crystal	theory	remark	result
Rh(110)/MgTe(112̄0)	r2SCAN+rVV10	this method failed a lab check: work of separation	work of separation per unit area 2.19 J m-2
B₁₃C₂(011̄2)/La₂Si₂O₇(011)	r2SCAN+rVV10	this method failed a lab check: work of separation	work of separation per unit area 1.73 J m-2
CuInSe₂(110)/ScAlN₂(110) [wurtzite (10-10)]	r2SCAN+rVV10	-	work of separation per unit area 1.20 J m-2; shortest interatomic distance across the interface 1.86 angstrom; interface dipole Δ 1.36 eV
Ta₄AlC₃(0001)/Cu₂MgSiS₄(010)	r2SCAN+rVV10	this method failed a lab check: work of separation	work of separation per unit area 1.89 J m-2
TaSi₂(101̄0)/HfH₂(112)	r2SCAN+rVV10	-	work of separation per unit area 3.50 J m-2; shortest interatomic distance across the interface 1.93 angstrom; Φ(TaSi₂) − Φ(HfH₂) 0.48 eV
Fd-3m La2Zr2O7(110) on Fd-3m MgSc2S4(110)	r2SCAN+rVV10	-	work of separation per unit area 1.38 J m-2; shortest interatomic distance across the interface 1.97 angstrom; interface dipole Δ -1.48 eV
RuO₂(100) with a TiAl(101) overlayer	r2SCAN+rVV10	the interface didn't stay intact; this method failed its lab check	interface separation energy 6.04 J m-2; interfacial work of adhesion (bounded above by 2γ of the metal) 4.09 J m-2; contact angle 0 °
P63/mmc Sm(0001) on R-3m Ca2AsI(10-14)	r2SCAN+rVV10	this method failed a lab check: work of separation	work of separation per unit area 1.03 J m-2
CuSe₂(001)/Nb₂C(100)	r2SCAN+rVV10	-	work of separation per unit area 3.45 J m-2; shortest interatomic distance across the interface 2.55 angstrom; Φ(CuSe₂) − Φ(Nb₂C) 1.74 eV
La₂SiO₅(100)/Ca₃VN₃(100)	r2SCAN+rVV10	-	work of separation per unit area 1.02 J m-2; shortest interatomic distance across the interface 2.28 angstrom; interface dipole Δ -0.50 eV
Mg(0001)/hexagonal NbN(101̄1)	r2SCAN+rVV10	-	work of separation per unit area 2.32 J m-2; shortest interatomic distance across the interface 2.42 angstrom; Φ(Mg) − Φ(NbN) 0.20 eV
YCuS₂(101)/RbO(011)	r2SCAN+rVV10	-	work of separation per unit area 0.29 J m-2; shortest interatomic distance across the interface 3.20 angstrom; interface dipole Δ 2.03 eV